Calculated properties

Q: What does HSE06 ΔSCF on r2SCAN+rVV10 geometries give for a surface Hf atom (bonded to 5 O, and to O of the adsorbate; 3.1 Å below the adsorbate-free surface's top heavy atom) beside reacted CO2 (turned into CHO3 (with OH from the slab, on Hf)) on amorphous HfO2 surface at a coverage of 6.7 OH per nm² (coverage 0.84 per nm²) (remark: its lab check passed, but had no case like this; one small patch, and a learned potential made the glass; its calibration, in a metal, may not carry over; other products may be lower; less sure for a transition metal in a compound)?
A: The Hf 4f7/2 XPS binding energy referred to the vacuum level of the surface before adsorption and calibrated to a single measured peak is 21.03 eV.